| Formula | Symmetry | Method | Remark | Enthalpy of mixing ΔH_mix from the I4mm end members SrNiSi₃ and SrNiGe₃ [meV atom⁻¹] |
|---|---|---|---|---|
| SrNiSiGe2 | Fmm2 | TM | doubtful: it includes the strain energy of another functional's geometry | 13.87 |